DFT results

HSE06 on r²SCAN geometries predicts that a Ga atom (neighbours O at 1.86, 1.88 and 1.89 Å; H at 1.56 Å; nearest metal Ga at 3.05 Å; 1.56 Å from the defect) at an O vacancy holding two H (charge +1; as one H on metal and a hydroxyl; the missing O was bonded to 1 In and 2 Ga; nearest metals Ga at 2.0 Å, Ga at 2.2 Å, In at 2.3 Å, Zn at 2.9 Å and Zn at 3.0 Å) in amorphous InGaZnO4 (remark: not checked against measurements; a learned potential made the glass; it may ionize in a larger cell; this method's Ga and In couplings were 30 to 70% too small in two measured radicals; the isotropic part lacks core polarization; this form is never the stable one in HSE06) has a ⁶⁹Ga isotropic HFC constant of 168 MHz, a smallest-magnitude ⁶⁹Ga A-tensor principal value of 161 MHz, an intermediate-magnitude ⁶⁹Ga A-tensor principal component of 161 MHz and a largest-magnitude principal component of the gallium-69 hyperfine interaction of 181 MHz. r2SCAN meta-GGA gives a Ga atom (neighbours O at 1.86, 1.88, 1.96 and 2.00 Å; H at 1.78 Å; nearest metal Ga at 3.00 Å; 1.78 Å from the defect) at an O vacancy holding one H (charge 0; as H on metal; the missing O was bonded to 3 Ga; nearest metals Ga at 1.6 Å, Ga at 1.8 Å, Ga at 2.0 Å, Ga at 3.5 Å and Ga at 3.5 Å) in amorphous Ga-Zn oxide (Ga:Zn = 5:1) (remark: not checked against measurements; a learned potential made the glass; the structure isn't a minimum in HSE06; this method's Ga and In couplings were 30 to 70% too small in two measured radicals; the isotropic part lacks core polarization; this form is never the stable one in HSE06) a ⁶⁹Ga isotropic HFC constant of 328 MHz, a smallest-magnitude ⁶⁹Ga A-tensor principal value of 309 MHz, an intermediate-magnitude ⁶⁹Ga A-tensor principal component of 311 MHz and a largest-magnitude principal component of the gallium-69 hyperfine interaction of 365 MHz. LAK on r²SCAN geometries predicts that the metal with the most spin at an O vacancy holding one H (charge 0; with one electron trapped on metals) in a-Ga<sub>2</sub>O<sub>3</sub> (remark: not checked against measurements; a learned potential made the glass; the isotropic part lacks core polarization; such forms are almost never the stable ones; some sites may ionize in a larger cell) has an isotropic ⁶⁹Ga hyperfine coupling (mean over the 6 sites where it's bonded to 4 O) of 2763 MHz. HSE06 on r²SCAN geometries predicts that a Ga atom (neighbours O at 1.83, 1.85 and 1.90 Å; nearest metal Ga at 3.10 Å; 1.89 Å from the defect) with the most spin in its sphere at an O vacancy (charge +1; the missing O was bonded to 3 Ga; nearest metals Ga at 1.9 Å, Ga at 1.9 Å, Ga at 2.1 Å, Ga at 3.5 Å and Ga at 3.6 Å) in amorphous In-Ga-Zn oxide (In:Ga:Zn = 1:3:2) (remark: not checked against measurements; a learned potential made the glass; this method's Ga and In couplings were 30 to 70% too small in two measured radicals; the isotropic part lacks core polarization; this form is never the stable one in HSE06) has a ⁶⁹Ga isotropic HFC constant of 3038 MHz, a smallest-magnitude ⁶⁹Ga A-tensor principal value of 2958 MHz, an intermediate-magnitude ⁶⁹Ga A-tensor principal component of 2958 MHz and a largest-magnitude principal component of the gallium-69 hyperfine interaction of 3198 MHz. LAK on r²SCAN geometries predicts that a Ga atom (neighbours O at 1.80, 1.83, 1.88 and 1.89 Å; nearest metal Ga at 3.05 Å; 4.66 Å from the defect) at an O vacancy (charge +1; the missing O was bonded to 3 Ga; nearest metals Ga at 1.8 Å, Ga at 1.8 Å, Ga at 2.1 Å, Ga at 3.6 Å and Ga at 3.7 Å) in indium gallium oxide (amorphous, 1 In per 5 Ga) (remark: not checked against measurements; a learned potential made the glass; the isotropic part lacks core polarization; this form is never the stable one in HSE06) has a ⁶⁹Ga isotropic HFC constant of 83.3 MHz, a smallest-magnitude ⁶⁹Ga A-tensor principal value of 80.7 MHz, an intermediate-magnitude ⁶⁹Ga A-tensor principal component of 81.2 MHz and a largest-magnitude principal component of the gallium-69 hyperfine interaction of 88.1 MHz.